Simulation summary

Compound & Space group & Theory & m$_{e}$* along b [m_e] & Electron effective mass along the a axis [m_e] & Effective electron mass in the c direction [m_e] \\
\hline
Ca$_{3}$Sn$_{2}$S$_{7}$ & Ima2 & r2SCAN+rVV10 & 1.4 & 2.5 & 11 \\